Calculated properties

| crystal | symmetry | functional | stiffness coefficient c<sub>11</sub> [GPa] | stiffness coefficient c<sub>12</sub> [GPa] | stiffness coefficient c<sub>13</sub> [GPa] | stiffness coefficient c<sub>33</sub> [GPa] | stiffness coefficient c<sub>44</sub> [GPa] | stiffness coefficient c<sub>66</sub> [GPa] |
|---|---|---|---|---|---|---|---|---|
| Ca3MgO4 | P4/mmm | r²SCAN | 235 | 65.4 | 64.1 | 243 | 86.4 | 87.6 |